| Crystal | System | Functional | Remark | Result |
|---|---|---|---|---|
| clean Ru(0001) surface | reaction Ru(EtCp)2 → C14H17Ru* + H* (by C-H scission; Ru(EtCp)2 = bis(ethylcyclopentadienyl)ruthenium) at a full inhibitor layer of trimethylamine (bound by NMe3 → C3H8N* + ½ H2; 3.2 per nm²), less one molecule per cell,, in-plane cell area 1.57 nm² | rev-vdW-DF2//r2SCAN+rVV10 | not checked against measurements | transition-state energy relative to the separated reactants -0.28 eV; barrier height measured from the adsorbed state 0.54 eV; transition-state energy difference between the inhibited and uninhibited surfaces (inhibited − uninhibited, each at its best site) 1.56 eV; reaction energy from the separated reactants to the adsorbed products -0.84 eV |
| SiH<sub>3</sub>(ads) on CoSi<sub>2</sub>(111) with Si termination and a precoverage of 16.1 Si/nm² | slab cell with a surface area of 1.12 nm² | r2SCAN+rVV10//rev-vdW-DF2 | the same calculation in rev-vdW-DF2 missed its lab check on clean surfaces | E<sub>f</sub> (vs. SiH<sub>4</sub>(g), H<sub>2</sub>(g)) -0.81 eV; shift in adsorption energy vs. the clean surface (positive if weaker) 0.20 eV |
| wet-etch step in which aqueous HF<sub>2</sub>⁻ breaks the Si-O bond of the SiGe oxide model Si(OH)<sub>3</sub>-OGe(OH)<sub>3</sub> | with 3 extra explicit water molecules and 1 M etchant, via an associative route | LC-ωPBE-D3(BJ)/SMD//B3LYP-D4 | this method missed its lab check | relative free energy of the product complex (PC) at 25 °C, with the sum of the isolated reactants set to zero 0.3 kJ/mol |
| gas-phase addition of HI to MoO<sub>2</sub>Br<sub>2</sub> to form MoO(OH)Br<sub>2</sub>I | - | ωB97X-D3(BJ) | - | activation entropy at 298 K and 1 bar relative to the separated reactants on the singlet surface -148.5 J/(mol K); ZPE contribution to ΔH‡ relative to the separated reactants on the singlet surface -0.4 kJ/mol |
| one Sr atom on free-standing monolayer 1T-SnS2 with two S vacancies, one in each face and as close as they can be | - | r2SCAN+rVV10 | not checked against measurements; may not be converged; a trap on the path costs more to leave | permeation barrier across the sheet, referenced to the landing site 2.07 eV |
| gaseous NbO(OH)2 | name: dihydroxooxoniobium | ωB97M-V//ωB97X-D3(BJ) | - | Nb 4d weight in the hole orbital created by vertical ionization 62 %; Nb 5s weight in the hole orbital created by vertical ionization 24 %; O 2p weight in the hole orbital created by vertical ionization 9 %; residual weight of the vertically ionized orbital after projecting out the occupied free-atom shells 5 %; root-mean-square radius of the orbital emptied on vertical ionisation 1.5 Å |
| cluster of 3 Al atoms on Mo(110) | most stable structure located, not reacted with the substrate | DFT (PBEsol) | the same calculation in r2SCAN+rVV10 missed its lab check; a cluster changed between flat and heaped in this method | cluster binding energy per atom vs. separated adatoms on the surface (positive = bound) 0.24 eV; adatom detachment energy (one atom, final state an isolated adatom) 0.37 eV; E<sub>f</sub>/atom, referenced to the bulk metal -0.65 eV; per-atom atomisation energy of the adsorbed cluster into gas-phase atoms, leaving the clean slab 4.46 eV |
| otherwise H-covered Si(110) | band of the antisymmetric deformation of GeH3 bonded to Si (2 modes per cell) at the reacting site after the step GeH4(g) → GeH3* + H* (at two bonded surface atoms (bare Si and bare Si)), 1.3 nm² cell | DFT (PBEsol) | not checked against measurements; the product may have lower forms; rough, from few k-points | IR intensity per cell summed over both in-plane directions 130 km/mol |
| atomic N adsorbed on TiN(111), with a full layer of O in the places of the next N | surface coverage 1.08 /nm² | rev-vdW-DF2 | an idealized termination; a bond of the surface opens | shortest N-Ti bond length between adsorbate and surface 1.98 Å |
| OH-terminated amorphous SiO<sub>2</sub> (4.1 OH nm⁻²) | reaction O-H* + SiMe3(NHSiMe3) → O-SiMe2(NHSiMe3)* + CH4 (first ligand exchange), A<sub>cell</sub> = 1.45 nm² | HSE06-D3(BJ)//r2SCAN+rVV10 with a CCSD(T) cluster correction | r2SCAN+rVV10 missed its lab check on barriers; one patch of a glass that a learned potential made | intrinsic activation energy (adsorbed state to transition state) 1.76 eV; transition-state energy relative to the separated reactants 0.53 eV; reverse barrier from the adsorbed products 2.78 eV; overall barrier height including desorption, max(E<sub>j</sub> − E<sub>i</sub>) over all states i and later states j 1.76 eV |
| the gas-phase dissociative electron attachment e⁻ + YHCl2 → YHCl⁻ + Cl | - | r2SCAN-D4//ωB97X-D3(BJ) | not checked against measurements | E<sub>th</sub> (thermochemical, 0 K) 4.42 eV |
| Ba-substituted perovskite SrTiO<sub>3</sub> (2 Ba on Sr sites per 8 formula units) | single SQS realization, lattice and atoms fully relaxed at zero pressure, Cm, axes a<sub>pc</sub> ≤ b<sub>pc</sub> ≤ c<sub>pc</sub> | DFT-LDA | not checked against measurements; its symmetry isn't settled; omits the quantum motion that keeps real SrTiO3 non-polar; includes local shifts around the defects | average polar shift of Ti in the a direction 0.027 Å; average Ti polar off-centering along b 0.039 Å; c component of the average Ti polar displacement 0.039 Å |
| monolayer MoS2, after adsorbing 5.7 F per nm² | reaction 1/2 F2(g) → F(surface), 1.40 nm² cell | r2SCAN+rVV10 | not checked against measurements; a rebuilt layer, which a real surface needn't reach; its electronic state is in doubt | mean reaction energy between zero coverage and this coverage -1.90 eV; ΔE<sub>r</sub> averaged over the coverage interval starting at 2.9 nm⁻² and ending at this coverage -2.45 eV |
| gaseous Si(NMe2)2(OMe) | name: bis(dimethylamido)(methoxo)silicon | ωB97X-D3(BJ) | - | ZPE 5.694 eV |
| bare buckled-dimer Ge(100), p(2×2) cell, following HBr adsorption to 1.6 × 10¹⁴ molecules cm⁻² | removal of one surface atom as GeBr(g), 1.28 nm² slab cell | HSE06//r2SCAN+rVV10 | not checked against measurements; an upper bound | E<sub>rem</sub>, lowest value among the sites found, any ligands sourced from the surface 4.44 eV |
| fcc rhodium (111) junction with a 3-atomic-plane N-terminated rock-salt TiN(111) liner | bottom/middle/top, surface cell ratio 9:7:9, ε<sub>max</sub> = 1.2%, in-plane rotation of close-packed rows between adjacent crystals 19° (lower interface), 19° (upper interface), leads co-oriented | DFT (PBEsol) | the same calculation in r2SCAN missed its lab check; an idealized interface | thermodynamic work of adhesion, upper rhodium on TiN 3.08 J/m² |